Calculated properties

We ran RPBE//rev-vdW-DF2 on splitting of chemisorbed CH₃CH(CH₃)NCHCH₃ into adsorbed CH₃CH(CH₃)NCCH₃ and a hydrogen adatom on Al-terminated θ-CuAl₂(001) and found that its barrier height from the adsorbed reactant to the transition state is 0.97 eV and its Ea,app (from the gas-phase reactant) is 0.11 eV.
When the reaction MoHCp(CO)2* → MoH(CO)2* + (Cp)* on Mo(110) is calculated with r2SCAN+rVV10//rev-vdW-DF2 (remark: the same calculation in rev-vdW-DF2 missed its lab check; a lower path, on which other bonds change too, may exist; DFT didn't follow the whole path), the barrier height from the adsorbed reactant to the transition state is 2.14 eV.
When the reaction NHN* → N2* + H* on N/Ti-terminated TiN(100) is calculated with RPBE//rev-vdW-DF2 (remark: the saddle is mainly another motion than the bond's breaking), the barrier height from the adsorbed reactant to the transition state is 0.45 eV.
When Al(CH₃)₃(ads) → Al(CH₃)₂(ads) + CH₃(ads) on mixed-terminated (Al/Ni) NiAl(110) is calculated with rev-vdW-DF2 (remark: this method missed its lab check), the barrier height from the adsorbed reactant to the transition state is 0.13 eV and the Ea,app (from the gas-phase reactant) is -0.78 eV.